Simulation summary

At the DFT-PBEsol level, thorium impurity at the CSL Σ9 (114)[1-10] symmetric tilt boundary in fcc iridium (1.25 nm² per solute atom) (remark: the same calculation in r2SCAN missed its lab check) shows a solute binding energy at the most stable site relative to a substitutional site in bulk Ir, negative if bound of -3.56 eV.

At the RPBE level, copper at the coincidence-lattice interface of iridium (111) with the tantalum-terminated (0001) face of WC-type TaN (1.02 nm² of interface per solute atom, surface cell ratio 16:13, relative rotation 13.9°, residual TaN strain 2.7% / 2.7%) (remark: not checked against measurements; an idealized interface, with no sites tried inside the TaN) shows a solute binding energy at the most stable site relative to a substitutional site in bulk Ir, negative if bound of -0.26 eV.

At the RPBE level, oxygen at the coincidence-lattice interface of iridium (111) with the nitrogen-terminated (111) face of TiN (1.02 nm² of interface per solute atom, surface cell ratio 16:13, relative rotation 13.9°, residual TiN strain 0.8% / 0.8%) (remark: not checked against measurements; an idealized interface, with no sites tried inside the TiN) shows a solute binding energy at the most stable site relative to a substitutional site in bulk Ir, negative if bound of -2.13 eV.

At the DFT-PBEsol level, Al at the coincidence interface of Ir(111) with bcc Ta(110) (one solute atom per 0.77 nm², matched at 6:5 surface cells, rotated by 19.5°, Ta strained by 0.8% and -1.3%) (remark: not checked against measurements; an idealized interface, with no sites tried inside the Ta) shows a solute binding energy at the most stable site relative to a substitutional site in bulk Ir, negative if bound of -0.06 eV.

At the DFT-PBEsol level, tungsten at the coincidence-lattice interface of iridium (111) with the oxygen-terminated (0001) face of α-quartz SiO2 (0.83 nm² of interface per solute atom, surface cell ratio 13:4, relative rotation 13.9°, residual SiO2 strain -0.4% / -0.4%) (remark: not checked against measurements; an idealized interface, with no sites tried inside the SiO2; the partner has distorted) shows a solute binding energy at the most stable site relative to a substitutional site in bulk Ir, negative if bound of -1.26 eV.

At the RPBE+D4 level, Cl at the CSL interface of Ir(111) with two graphene layers (1 solute per 0.83 nm², 13:16 surface-cell coincidence, twist 13.9°, graphene strain -0.5% and -0.5%) (remark: not checked against measurements; an idealized interface, with no sites tried inside the graphene) shows a solute binding energy at the most stable site relative to a substitutional site in bulk Ir, negative if bound of -4.47 eV.

According to DFT-PBEsol, Cl at the coincidence boundary between Ir (111) and hexagonal wurtzite AlN (000-1) terminated by N (0.77 nm² of interface per solute atom, surface cell ratio 4:3, relative rotation 30°, residual AlN strain 1% / 1%) (remark: not checked against measurements; an idealized interface, with no sites tried inside the AlN) has a solute binding energy at the most stable site relative to a substitutional site in bulk Ir, negative if bound of -2.90 eV.

According to DFT (r2SCAN), Cl at the coincidence-lattice interface between Ir(111) and Si-terminated 3C-SiC(111) (substitutional solute on the Ir sublattice at 0.6 Å from the interfacial plane, 0.77 nm² per solute, 4:3 supercell matching, rotation 30°, in-plane strain in SiC of 1.9% and 1.9%) (remark: not checked against measurements; an idealized interface, with no sites tried inside the SiC) has a solute segregation energy, referenced to a substitutional site in bulk Ir (negative values favour segregation) of -2.02 eV.